Calculated properties

compound & system & theory & remark & result \\
\hline
H-covered Ge(001)-2×1 & reaction GeH4(g) + H* → GeH3* + H2(g) (exchange with a surface group; the molecule's Ge atom gives one of its own H atoms to the leaving group, and takes the surface's) at a surface Sn atom next to Ge, 2.56 nm² cell & ωB97M-V//r2SCAN+rVV10 with a CCSD(T) cluster correction & not checked against measurements; the path's product lies well above the lowest & reaction energy ΔE, separated reactants → separated products 0.73 eV; reaction energy excluding product desorption (separated reactants to adsorbed products) 0.65 eV; energy required to desorb the gaseous product 0.08 eV \\
monoclinic ZrO$_2$($\bar{1}$11), hydroxylated with 2.3 nm⁻² terminal OH, 2.3 nm⁻² bridging OH and 2.3 nm⁻² H$_2$O & reaction O-H* + SiH3(NiPr2) → O-SiH3* + HNiPr2 (first ligand exchange), 1.33 nm² surface cell & rev-vdW-DF2//r2SCAN+rVV10 & not checked against measurements & reaction energy for the lowest-energy site found, between separated reactants and separated products -0.88 eV \\
decomposition of adsorbed CH$_2$N to adsorbed HCN and adsorbed H on silicon-terminated Mo$_3$Si(110) with 17.7 preadsorbed silicon atoms per square nanometer & surface cell area 1.35 nm² & RPBE//rev-vdW-DF2 & not checked against measurements; the surface itself rearranges; the layer rearranges into a higher form than its reference, and a lower one may exist; the layer rearranges into a lower form than its reference; the search may have missed a lower arrangement of the layer & ΔE$_{rxn}$ (species adsorbed separately) 0.61 eV \\
hydrogen loss from adsorbed CH$_3$OH (CH$_3$OH* → CH$_3$O* + H*) on the Ir(111) slab carrying 1.9 preadsorbed C5H4Me groups per nm² & surface cell area 1.61 nm² & r2SCAN+rVV10//rev-vdW-DF2 & not checked against measurements & ΔE$_{rxn}$ (species adsorbed separately) -0.10 eV \\
reaction Rh(EtCp)(chd)* + O* → Rh(EtCp)* + cyclo[CH(O)CHCH2CH2CHCH]* on Rh(100) & chd: 1,3-cyclohexadiene & RPBE//rev-vdW-DF2 & this method puts whole depositions too far uphill & ΔE$_{rxn}$ (species adsorbed separately) -1.63 eV \\
reaction HCOOH* → COOH* + H* on Ru(0001) precovered with 2.9 TMM per nm² & 1.02 nm² cell, tmm: trimethylenemethane & RPBE//rev-vdW-DF2 & not checked against measurements & ΔE$_{rxn}$ (species adsorbed separately) -0.58 eV \\
AlH(CH$_3$)$_2$* → AlH(CH$_3$)* + CH$_3$* on Al-terminated RuAl(100) with 6.5 CH$_3$ nm⁻² preadsorbed & surface cell area 1.07 nm² & RPBE//rev-vdW-DF2 & this method puts whole depositions too far uphill; the layer rearranges into a higher form than its reference, and a lower one may exist & ΔE$_{rxn}$ (species adsorbed separately) 0.42 eV \\
a-WO$_3$ & reaction W-O + H2 → W-H + H-O of one molecule with one W-O bond, at one 1.7 Å bond picked for a low product, with the attacked W bonded to 4 O, and the leaving O to 1 W & rev-vdW-DF2 on r2SCAN+rVV10 geometries & the same calculation in r2SCAN+rVV10 missed its lab check on reaction energies; a learned potential made the glass; other bonds change too; its cells are open ones, with large voids; the search is unsure in glasses with a metal; reducing the cations instead may be far more favourable; the attacked bond doesn't fully break & ΔE$_r$ with respect to the isolated gas molecule and the empty glass host (exothermic if < 0) -0.23 eV \\
Si(111) with hydrogen termination & reaction Cl(g) + H* → HCl(g) (abstraction by a radical) at a surface Si atom, 1.15 nm² supercell & r2SCAN+rVV10 & not checked against measurements; other bonds change too & overall reaction energy ΔE (isolated reactants → isolated products) -1.09 eV; energy change on going from infinitely separated reactants to surface-bound products, before any desorb -1.30 eV; ΔE$_{des}$ (gaseous product) 0.21 eV \\
CCCHC(CF)O* → CCCHC(C)O* + F* on Al/Cu-terminated θ-CuAl$_2$(101) & - & RPBE//rev-vdW-DF2 & not checked against measurements & ΔE$_{rxn}$ (species adsorbed separately) -2.03 eV \\
bare Si0.5Ge0.5(100), with buckled dimers (p(2×2)) & etch step (*Ge)2(*SiCl)GeCl → (*Ge)2GeCl2 + *Si (Cl moving from its neighbour; once the site has reacted with 1 Cl2), 1.22 nm² cell & HSE06-D3(BJ)//r2SCAN+rVV10 & not checked against measurements; one random arrangement of the alloy; other bonds change too; the product isn't quite the equation's & reaction energy 0.36 eV \\
loss of CH$_2$CHCH$_2$ from Al(CH$_3$CH(CH$_2$)CH$_3$)(CH$_2$CHCH$_2$)* to give Al(CH$_3$CH(CH$_2$)CH$_3$)* and CH$_2$CHCH$_2$* on the Al-terminated (10$\bar{1}$1) surface of Ni$_2$Al$_3$ & - & RPBE//rev-vdW-DF2 & this method puts whole depositions too far uphill & ΔE$_{rxn}$ (species adsorbed separately) -0.76 eV \\
amorphous GeSe & reaction Ge-Ge + HF → Ge-F + H-Ge of one molecule with one Ge-Ge bond, at one 2.55 Å bond picked as typical, with the attacked Ge bonded to 2 Se and 2 Ge, and the leaving Ge to 3 Se and 1 Ge at angles of 105°, 115° and 132° to the bond & PBE0-D3(BJ) on r2SCAN+rVV10 geometries & the same calculation in r2SCAN+rVV10 missed its lab check on reaction energies; a learned potential made the glass & ΔE$_r$ with respect to the isolated gas molecule and the empty glass host (exothermic if < 0) 0.28 eV \\
reaction SiH3CH3* → CH3* + SiH3* on Si-terminated PtSi(011) (axes b < a < c) precovered with 6.3 Cl per nm² & surface cell area 1.58 nm² & rev-vdW-DF2 & not checked against measurements; the surface itself rearranges & ΔE$_{rxn}$ (species adsorbed separately) 0.39 eV \\
a-Zn$_2$SiO$_4$ & reaction Zn-O + HCl → Zn-Cl + H-O of one molecule with one Zn-O bond, mean of representative bonds, n = 3 & rev-vdW-DF2 on r2SCAN+rVV10 geometries & the same calculation in r2SCAN+rVV10 missed its lab check on reaction energies; a learned potential made the glass; the search is unsure in glasses with a metal; many such bonds gave no path; at some sites the attacked bond doesn't fully break; at some sites it includes a lasting rearrangement of the glass & ΔE$_r$ with respect to the isolated gas molecule and the empty glass host (exothermic if < 0) 0.60 eV \\
(01$\bar{1}$2) facet of InF$_3$ & ligand transfer F* + AlCl(CH3)2 → Cl* + AlF(CH3)2, which hands Cl to a top In atom (originally bonded to 6 F; already with 1 Cl in place of as many F), 1.17 nm² surface cell & rev-vdW-DF2//r2SCAN+rVV10 & not checked against measurements; other bonds change too & reaction energy from the most strongly bound state found to the separated products 2.09 eV \\